DFT results

B2GP-PLYP-D3(BJ)//ωB97X-D3(BJ) predicts that gaseous ZnMe(CH2tBu) (name: methyl(neopentyl)zinc) has a vertical ionisation energy (VIE) of 8.77 eV.
optB88-vdW//rev-vdW-DF2 predicts that the reaction CHCCHCHC* → CCHCHC* + CH* on Ir(111) (remark: not checked against measurements) has a ΔEr (each adsorbed species calculated separately) of -0.28 eV.
DFT (r2SCAN) predicts that the complex formed by the H interstitial and the N interstitial in baddeleyite-type hafnia (charge state +2) (remark: such values missed their lab check, which had only other elements; the frozen core may make Hf's shifts 10 to 20% too large) has a Hf 4f XPS binding energy shift from the pristine host (initial-state approximation, one atom 2.4 Å away from the defect center) of 0.77 eV, a Hf 4f XPS binding energy shift from the pristine host (initial-state approximation, one atom 2.5 Å away from the defect center) of 0.44 eV, an initial-state chemical shift of the Hf 4f binding energy with respect to the defect-free host, averaged over 2 atoms located 3.0 Å from the center of the defect of 0.64 eV, a Hf 4f XPS binding energy shift from the pristine host (initial-state approximation, one atom 3.2 Å away from the defect center) of 0.32 eV and a Hf 4f XPS binding energy shift from the pristine host (initial-state approximation, one atom 3.8 Å away from the defect center) of 0.63 eV.
PBE0-D3(BJ)//ωB97X-D3(BJ) gives gaseous HfCl3(SMe) (name: trichloro(methanethiolato)hafnium) (remark: not checked against measurements) a vertical ionisation energy (VIE) of 9.65 eV, a first adiabatic ionization energy of 9.12 eV, a vertical electron affinity of 0.56 eV, an adiabatic electron affinity EA_ad of 1.01 eV and a vertical detachment energy (VDE) of the anion of 1.90 eV.
r2SCAN + a Boltzmann size-effect model gives tetragonal B2Ta3 (P4/mbm, no. 127) ((101) surface orientation, [010] transport direction, no grain boundaries, purely diffuse surface scattering) (remark: not checked against measurements; its bulk resistivity comes from a calculation that missed its lab check) a thin-film resistivity at 295 K and 5 nm thickness of 34.4 uOhm cm, a thin-film resistivity at 295 K and 10 nm thickness of 23.3 uOhm cm and a thin-film resistivity at 295 K and 20 nm thickness of 17.1 uOhm cm.
CCSD(T)//PBE0-D3(BJ) predicts that the gas-phase reaction Ti(NHMe)4 → Ti(NHMe)3 + NHMe (remark: not checked against measurements) has a bond-breaking enthalpy at 298 K of 353.6 kJ mol⁻¹.
r2SCAN-D4//ωB97X-D3(BJ) predicts that the gas-phase dissociative ionization e⁻ + GeMeI → GeI + CH3⁺ + 2 e⁻ (remark: not checked against measurements) has a thermochemical reaction threshold ΔE(0 K) of 12.57 eV.
PBEsol + transition-state theory with r2SCAN vibrations gives hexagonal vanadium disilicide (P6_222, no. 180) (stoichiometric compound) (remark: the same calculation in r2SCAN missed its lab check on diffusion in compounds; leaves out a mechanism that could be faster; a lower path may exist) an activation energy for net-transport (non-tracer) diffusion of Si along the c axis at 300 °C of 2.96 eV, a log₁₀(Dc / cm² s⁻¹) for net Si transport at 100 °C (non-tracer) of -41.0, a log₁₀(Dc / cm² s⁻¹) for net Si transport at 300 °C (non-tracer) of -27.1 and a log₁₀(Dc / cm² s⁻¹) for net Si transport at 400 °C (non-tracer) of -23.2.
CCSD(T)//ωB97X-D3(BJ) predicts that the gas-phase dissociative electron attachment e⁻ + Sn(vinyl)2 → Sn(vinyl)⁻ + C2H3 (remark: not checked against measurements) has a thermochemical reaction threshold ΔE(0 K) of 1.73 eV.
r2SCAN + spin-orbit coupling predicts that cubic InLi2Pt (F-43m, no. 216) (r2SCAN lattice parameters and atomic positions) has a ⟨vF⟩ of 9.64 ×10⁵ m/s.
r2SCAN-D4//ωB97X-D3(BJ) predicts that the gas-phase ion-pair formation e⁻ + Si(OMe)3(O2CH) → Si(OMe)3⁺ + O2CH⁻ + e⁻ (remark: not checked against measurements) has a thermochemical reaction threshold ΔE(0 K) of 8.05 eV.
ωB97X-D3(BJ) predicts that gaseous W(C2H4)(CO)5⁻ (doublet, anion of: pentacarbonyl(ethylene)tungsten) (remark: the ion is at best metastable) has a lowest Hirshfeld spin population among the carbonyl ligands of -0.01 and a highest Hirshfeld spin population on one carbonyl ligand of 0.41.
RPBE on r2SCAN+rVV10 geometries predicts that one Hf atom on a perfect, vacancy-free 1T-HfSe2 ML sheet (freestanding) (remark: the same calculation in r2SCAN+rVV10 missed its lab check; may not be converged) has a binding energy at the most stable site, relative to the free atom (positive = bound) of 4.00 eV and an ETS − E_free atom for penetration through the sheet of -2.47 eV.
hybrid DFT (HSE06) predicts that an interstitial H defect in the near-interface region of a HfO2/SiO2/Si0.75Ge0.25(001) stack with the Si0.75Ge0.25 strained to match Si (0.7 Å into the amorphous SiO2 from interface 4, the lower (001) face of Si0.75Ge0.25 against SiO2, bonded to 1 O at charge +1, bonded to 1 Si at charge -1) (remark: one site in one model; the defect moves or rebonds away from this site; not converged with the cell's size; its depth differs with its charge; this method missed its lab check) has a U_eff (q = 0) of -2.06 eV.
r2SCAN+rVV10 gives the etch step *Ga + *AsH2 + HF(g) → *Ga-F + AsH3(g) (HF turning AsH2 into AsH3; once the site has reacted with 1 HF) on GaAs(110), with one OH on each top Ga and one H on each top As (1.35 nm² cell) (remark: not checked against measurements; a higher saddle may lie on the way; a lower path may exist; a surface atom is also pulled from its site; the saddle covers only a later part of the step; the surface is metastable, as it has a lower form) a barrier height measured from the adsorbed state of 1.18 eV and an energy of the TS referenced to the separated reactants of 0.24 eV.
B3LYP-D4/C-PCM gives aqueous Zr(OH)3-NH2 (before any attack on the bond shown by the dash, its lowest tautomer has a proton moved) an interatomic distance r(Zr-N) for the bond to the departing group of 2.323 Å.
LAK on r2SCAN geometries gives an O atom (bonded to 2 In and 1 Ga; 3.81 Å from the defect) at interstitial H (charge +1; as a hydroxyl; nearest metals Ga at 2.3 Å, In at 2.8 Å, In at 2.9 Å, In at 3.2 Å and In at 3.3 Å) in amorphous InGaZnO4 of low density (5.53 g/cm³) (remark: such values missed their lab check; a learned potential made the glass) a ¹⁷O NMR quadrupolar coupling parameter C_Q of 5.59 MHz.
r2SCAN-D4/SMD//B3LYP-D4 gives the aqueous cleavage of the Ge-O bond of GeF3-OGe(OH)3 (a cluster model of GeO2) by HCl (3 further explicit waters, etchant at 1 mol/L, its parts already together, associative path) (remark: this method missed its lab check) a ΔG(separated reactants → reactant complex) at 25 °C of 5.0 kJ mol⁻¹, a ΔG for forming the first intermediate, an adduct, from the separate reactants at 25 °C of -15.0 kJ mol⁻¹, a ΔG(separated reactants → transition state 2) for forming the Ge–Cl bond at 25 °C of -5.9 kJ mol⁻¹, a free energy of intermediate 2 (an adduct) with respect to the isolated reactants at 25 °C of -39.1 kJ mol⁻¹, a Gibbs free energy of the third intermediate (adduct) relative to the separated reactants at 25 °C of -44.3 kJ mol⁻¹ and a free energy of the H-transfer transition state TS4 relative to the isolated reactants at 25 °C of -32.9 kJ mol⁻¹.
HSE06 on r2SCAN+rVV10 geometries predicts that polar orthorhombic (Pca21) Hf0.5Zr0.5O2 with Y on 6.25% of the cation sites, Ce on 3.12% of the cation sites and compensating vacancies on 1.56% of the O sites (stress-free, one quasi-random Zr15Hf14Y2CeO63 cell, uniform polarization reversal with the polar and spacer layers swapping roles) (remark: not checked against measurements) has a polarization switching barrier of 41.5 meV per formula unit.
DFT-PBEsol predicts that the S interstitial in zinc-blende GeSi (F-43m, no. 216) (chemically ordered alloy, most stable configuration on the diffusion path) (remark: a rival form or path lies close; not checked against measurements) has a V_rel (q = 0) of 19.6 Å³.
HSE06 (partly with r2SCAN force constants) + T-matrix and Boltzmann transport predicts that V_Ge in rutile germania (P4_2/mnm, no. 136) (defects of charge -4 at 1×10²⁰ cm⁻³, no scattering by free electrons or holes, mean over crystal directions) (remark: the same calculation in r2SCAN missed its lab check on dopants that give free carriers; the defect's scattering is probably a little low; the change in the bonds probably reaches beyond the atoms calculated; a lower structure may have been missed; this charge state may not be the stable one) has a κL (300 K, boundary MFP 20 nm) of 11.3 W/m-K, a κL (300 K, boundary MFP 100 nm) of 18.0 W/m-K and a κL (300 K, boundary MFP 1000 nm) of 26.7 W/m-K.
hybrid DFT (HSE06) predicts that C on Mg's site in MgAl2O4 spinel (Fd-3m) (with the pure elements as reservoirs) (remark: not checked against measurements) has a defect formation energy at mid-gap of 7.60 eV, an equilibrium charge state for a mid-gap Fermi level of 2 e, a defect formation energy ΔHD,q (q = +2, EF = EV) of 0.42 eV, a defect formation energy ΔHD,q (q = 0, EF = EV) of 9.62 eV, a defect formation energy ΔHD,q (q = -1, EF = EV) of 14.91 eV and a defect formation energy ΔHD,q (q = -2, EF = EV) of 20.59 eV.
ωB97M-V//r2SCAN+rVV10 predicts that bis(cyclopentadienyl)ruthenium adsorbed on β-Si3N4(0001) surface terminated with 6.0 OH nm⁻² and 6.0 NH nm⁻² (cell footprint 1.50 nm²) (remark: not checked against measurements; the slab has a lower form) has an E_ads of the molecule (negative = bound) of -0.76 eV.
r2SCAN+rVV10 gives SiMe3Cl adsorbed on TiN(111), with a full layer of O in the places of the next N (not dissociated, surface concentration 1.08E14 cm-2) (remark: an idealized termination) a total Bader charge summed over the adsorbate atoms, net of nuclear charge of 0.01 e and an adsorbate-induced work function change of -0.36 eV.